Calculated properties

When a H interstitial (H_{i}) in theta-Al2O3 (global-minimum configuration found for each charge state) is calculated with DD-r²SCAN (remark: not checked against measurements), the lowest principal value of the elastic dipole tensor for q = -1, EF = E_VBM (positive = expansive) is 2.2 eV, the median eigenvalue of Pij for q = -1 and EF = Ev (positive = lattice expansion) is 6.9 eV and the elastic dipole tensor, max. principal value (q = -1, EF at VBM, > 0 for expansion) is 13.1 eV.
We ran r²SCAN on interstitial Al in amorphous AlN (q = +3, mean over supercells) (remark: a learned potential made the glass) and found that its Bader charge of Al at the highest-energy point of the migration path is 2.48 e, its total magnetic moment at the transition state of migration is 0 μB, its d_min(Al–X), X = any atom, migration saddle point is 1.88 angstrom and its strain energy of the amorphous host at the migration saddle point is 6.17 eV.
We ran r²SCAN on an O atom (bonded to 3 In and 1 Zn; 3.76 Å from the defect) at an O vacancy (charge +2; the missing O was bonded to 1 In and 2 Ga; nearest metals Ga at 1.9 Å, Ga at 2.0 Å, In at 2.4 Å, Ga at 3.3 Å and Ga at 3.5 Å) in low-density non-crystalline InGaZnO4 (mass density 4.75 g/cm³) (remark: not checked against measurements; a learned potential made the glass; without the cell's charged background, about 0.2 eV higher per unit of positive charge; with the core hole its sign may differ) and found that its initial-state O 1s core-level shift (CLS) from the mean O binding energy in the defect-free film is 0.12 eV and its O 1s binding energy shift without final-state effects, relative to the same atom in the absence of the defect is 0.16 eV.
When an In atom (neighbours O at 2.08, 2.11, 2.19, 2.20, 2.34 and 2.35 Å; nearest metal In at 3.12 Å; 6.65 Å from the defect) at an O vacancy holding one H (charge 0; as H on metal; the missing O was bonded to 4 In; nearest metals In at 2.0 Å, In at 2.2 Å, In at 2.2 Å, In at 2.7 Å and Zn at 3.6 Å) in indium zinc oxide (amorphous, 2 In per 1 Zn) is calculated with HSE06 on r²SCAN geometries (remark: not checked against measurements; a learned potential made the glass; it may ionize in a larger cell; this method's Ga and In couplings were 30 to 70% too small in two measured radicals; the isotropic part lacks core polarization; this form is never the stable one in HSE06), the ¹¹⁵In isotropic hyperfine coupling constant is 91.0 MHz, the principal value of A(¹¹⁵In) with the smallest magnitude is 89.0 MHz, the ¹¹⁵In hyperfine interaction along the principal axis of second-strongest coupling is 89.0 MHz and the ¹¹⁵In hyperfine interaction along the principal axis of strongest coupling is 96.0 MHz.
When wurtzite ZnO with Li on 8.33% of the cation sites and In on 8.33% of the cation sites (stress-free, one quasi-random Zn40Li4In4O48 cell, single domain) is calculated with HSE (remark: not checked against measurements), the elastic tensor component C11 is 191 GPa, the elastic tensor component C12 is 107 GPa, the elastic tensor component C13 is 88 GPa, the elastic tensor component C33 is 166 GPa and the elastic tensor component C44 is 41 GPa.
We ran ωB97X-D3(BJ) on gaseous Ti(C5Me5)(OMe) (name: methoxo(pentamethylcyclopentadienyl)titanium) and found that its Hirshfeld partial charge on titanium is 0.32 e, its Hirshfeld charge on the pentamethylcyclopentadienyl ligand is -0.06 e, its Hirshfeld charge on the methoxy ligand is -0.27 e, its Hirshfeld atomic spin population of titanium is 1.78, its Hirshfeld spin population on the pentamethylcyclopentadienyl ligand is 0.19 and its Hirshfeld spin population on the methoxy ligand is 0.03.
We ran transition-state theory on r²SCAN+rVV10 on the reaction C2H4(g) → C2H4* (addition to dangling bonds; one C atom bonds to each site) at neighbouring atoms of two dimers in one row (bare Si and bare Si) on adsorbate-free Si(001)-(2×1) (2.36 nm² surface cell) (remark: this method missed its lab check on barriers; a state with two lone dangling bonds may have a lower, spin-polarized form) and found that its decadic logarithm of the rate per available site in 1/s, from the gas phase over the barrier, at 1 Torr and 800 °C is 4.6, its decadic logarithm of the rate per available site in 1/s, from the gas phase over the barrier, at 1 Torr and 1000 °C is 4.3, its log10 of the rate constant in s⁻¹ from the adsorbed state at 400 °C is 11.3, its log10 of the rate constant in s⁻¹ from the adsorbed state at 600 °C is 11.6, its log10 of the rate constant in s⁻¹ from the adsorbed state at 800 °C is 11.8 and its log10 of the rate constant in s⁻¹ from the adsorbed state at 1000 °C is 11.9.
We ran scalar-relativistic ωB97M-V on a pair of neutral Ar and Sr atoms in vacuum (lowest-energy electronic solution found, classical scattering integral over the repulsive part of the pair potential, energy as ECM) (remark: not checked against measurements) and found that its σm at 100 eV is 4.54 Å², its σm at 300 eV is 2.57 Å², its σm at 1000 eV is 1.21 Å² and its σm at 3000 eV is 0.578 Å².
We ran ωB97X-D3(BJ) on gaseous Mo(CO)5(OH2)⁺ (doublet, cation of: aquapentacarbonylmolybdenum) and found that its largest angle subtended at Mo by C and O is 180 deg.
When the band of the skeletal bend at C bonded to two C and Si (mixed with the C-C stretch of CH bonded to two C; Si-C stretch of C bonded to two C and Si; one mode per cell) at the reacting site after the step O-H* + SiPh(OMe)3 → O-SiPh(OMe)2* + MeOH on OH-terminated amorphous SiO2 (4.1 OH nm⁻²) (cell area 1.5 nm²) is calculated with GGA-PBEsol (remark: not checked against measurements; one small patch, and a learned potential made the glass; the product may have lower forms), the IR intensity per cell with the field normal to the surface is 1.1 km/mol.
We ran r²SCAN-D4//PBE0-D3(BJ) on the gas-phase reaction SiI3N(CH3)2 → CH3NCH2 + SiHI3 (remark: not checked against measurements) and found that its ΔrH(298 K) is 163.0 kJ mol⁻¹.
When Sn(NMe2)4 adsorbed on bare β-Ga2O3(010) (non-dissociative adsorption, θ = 0.73 nm⁻²) is calculated with rev-vdW-DF2//r²SCAN+rVV10 (remark: not checked against measurements; partly dissociated, with a bond stretched by over 18%; the surface is metastable, as it has a lower form), the adsorption energy E_ads (negative = exothermic) is -4.17 eV.
When the reaction Al(CH3CH(CH2)CH3)2(dmap)* → Al(CH3CH(CH2)CH3)(dmap)* + CH3CH(CH2)CH3* on Al-terminated θ-CuAl2(001) (dmap: 1-dimethylamino-2-propoxide) is calculated with RPBE//rev-vdW-DF2, the apparent activation energy relative to the gas-phase reactant is 1.10 eV.
We ran LDA on Ti-doped monoclinic HfO2 (P21/c) with 12.5% of cation sites substituted (fully relaxed, single Hf28Ti4O64 SQS) and found that its average clamped static dielectric constant is 19.6, its lowest principal static κ at fixed strain is 15.3, its intermediate principal component of the static permittivity tensor (clamped) is 20.7 and its highest principal component of the static clamped-strain permittivity is 22.8.
When dissociation of adsorbed C2H4 into 2 adsorbed CH2 on the Al-terminated Al3Ti(110) surface is calculated with rev-vdW-DF2 (remark: this method missed its lab check), the energy barrier for the surface reaction from the adsorbed initial state is 1.27 eV and the apparent activation energy relative to the gas-phase reactant is 0.79 eV.
We ran r²SCAN-D4//ωB97X-D3(BJ) on the gas-phase dissociative ionization e⁻ + Zn(NEtMe) → Zn + NEtMe⁺ (rearranged) + 2 e⁻ (remark: not checked against measurements) and found that its 0 K thermochemical threshold energy is 5.83 eV.
When an O atom (bonded to 2 Si at 1.60 to 1.64 Å with an angle of 149°; 3.0 Å from the defect's centre; 4.2 Å into the amorphous SiO2 from the interface) at interstitial H (charge -1; 4.5 Å into the amorphous SiO2 from the interface) in a stack of Si(001)–SiO2 interface model 3 is calculated with HSE (remark: one small model of the interface), the q_O (IAO, ground state) is -0.93 e.
We ran r²SCAN-D4//ωB97X-D3(BJ) on the gas-phase DEA reaction SbOF2 + e⁻ → SbF2 + O⁻ (remark: not checked against measurements) and found that its 0 K thermochemical threshold energy is 1.85 eV.
We ran scalar-relativistic LDA on a pair of neutral Li and Ta atoms in vacuum (lowest electronic state found, relative to the separated-atom limit) (remark: not checked against measurements; lacks spin-orbit coupling, which matters here) and found that its pair potential V(r) at r = 2.2 Å is -1.320 eV.
We ran r²SCAN on an In atom (neighbours O at 2.06, 2.07, 2.10 and 2.12 Å; nearest metal Ga at 3.18 Å; 2.13 Å from the defect) at an O vacancy (charge +1; the missing O was bonded to 2 In and 1 Ga; nearest metals Ga at 2.0 Å, In at 2.1 Å, In at 2.2 Å, Ga at 3.7 Å and In at 3.7 Å) in indium gallium oxide (amorphous, 1 In per 1 Ga) (remark: not checked against measurements; a learned potential made the glass; this method's Ga and In couplings were 30 to 70% too small in two measured radicals; the isotropic part lacks core polarization; this form is never the stable one in HSE06) and found that its ¹¹⁵In isotropic hyperfine coupling constant is 949 MHz, its principal value of A(¹¹⁵In) with the smallest magnitude is 922 MHz, its ¹¹⁵In hyperfine interaction along the principal axis of second-strongest coupling is 927 MHz and its ¹¹⁵In hyperfine interaction along the principal axis of strongest coupling is 998 MHz.
When one HCl molecule in hybrid organosilica glass (SiCOH) with CH2 substituted for one in four bridging oxygens (simulation cell Si32C16O48H32) (TS at one cell's bottleneck, 9 Si/3 C/6 O ring, center 2.11 Å from nearest undisplaced glass atom, min. contact H–O 1.87 Å) is calculated with r²SCAN+rVV10 (remark: the glass is a bond-switching model; the top is approximate, as no saddle converged), the net charge of the molecule from Bader analysis is 0.00 e, the molecular bond length d is 1.295 angstrom, the max. glass-atom displacement is 0.97 angstrom and the strain energy of the glass network is 0.62 eV.
When a rutile cell of 8 TiO2 formula units with 1 Ti replaced with Be and 1 O atom removed (lowest in energy of the arrangements tried, relaxed to σij = 0, P1 space group, indexed on the ideal rutile cell with a ≤ b) is calculated with PBEsol on r²SCAN+rVV10 geometries (remark: not checked against measurements), the average Born effective charge of O along the a axis is -2.67 e, the average O Born charge Z* parallel to b is -2.62 e and the site-averaged BEC of O along c is -3.11 e.
When gaseous TaO(NH2)3 (name: triamidooxotantalum) is calculated with PBE0-D3(BJ)//ωB97X-D3(BJ) (remark: not checked against measurements; the ion is at best metastable), the negative-ion vertical detachment energy is 0.78 eV.
We ran ωB97M-V//ωB97X-D3(BJ) on dissociative electron attachment to gas-phase HfHCl yielding HfH⁻ + Cl (remark: not checked against measurements; spin-contaminated) and found that its 0 K thermochemical threshold energy is 4.98 eV.
We ran HISS on interstitial H near the interface of nitrided SiO2 on 4H-SiC(11-20) (5.3 Å into the 4H-SiC from interface 2, bonded to 1 C + 1 Si at charge +1, bonded to 4 Si at charge -1, Fermi level at the VBM of 4H-SiC, against H2 molecules) (remark: one site in one model; not checked against measurements) and found that its E_f (q = +1) is 0.33 eV and its E_f (q = 0) is 3.16 eV.
We ran r²SCAN+rVV10 on monoclinic (P21/c) HfO2 with Sn on 3.12% of the cation sites and uncompensated vacancies on 3.12% of the O sites (stress-free, one quasi-random Hf31SnO62 cell) and found that its mean Born effective charge on Sn atoms is 1.89 e, its mean Born effective charge on Hf atoms is 5.15 e and its mean Born effective charge on O atoms is -2.61 e.
We ran scalar-relativistic r²SCAN on a free pair of neutral antimony atoms (unrestricted formalism, lowest electronic state obtained) and found that its ⟨S^2⟩ at 0.35 Å separation is 0.00, its ⟨S^2⟩ at 0.4 Å separation is 0.00, its ⟨S^2⟩ at 0.45 Å separation is 0.00, its ⟨S^2⟩ at 0.5 Å separation is 0.00, its ⟨S^2⟩ at 0.6 Å separation is 6.01 and its ⟨S^2⟩ at 0.7 Å separation is 6.01.
We ran r²SCAN-D4//ωB97X-D3(BJ) on the gas-phase dissociative electron attachment e⁻ + AcOtBu → tBu + OAc⁻ (parent molecule: tert-butyl acetate) (remark: not checked against measurements) and found that its 0 K thermochemical threshold energy is 0.30 eV.
When La-doped wurtzite AlN with La on 33.3% of cation sites ((0001) film, -3% biaxial strain, one Al32La16N48 SQS) is calculated with r²SCAN+rVV10, the volumetric mass density is 5.046 g/cm^3, the effective polar-mode frequency perpendicular to the c-axis is 422 1/cm and the effective polar phonon frequency along c is 392 1/cm.
We ran r²SCAN on Al on Pd's site paired with one Pd vacancy in PdAl (P213) (remark: this method missed its lab check on diffusion in compounds) and found that its migration energy is 2.13 eV and its activation energy for diffusion (formation + migration), stoichiometric crystal at 300 °C is 5.25 eV.
When a Sn-for-Mo substitution (Sn_{Mo}) in 2H-MoSe2 is calculated with DD-RSH-CAM, the lowest thermodynamically stable charge state is -2 e.
We ran rev-vdW-DF2//PBE0-D3(BJ) on the gas-phase reaction CH3CH(CH3)NHCCH → CH3CHCH2 + CHCNH2 (remark: not checked against measurements) and found that its ΔrH(298 K) is 78.3 kJ mol⁻¹.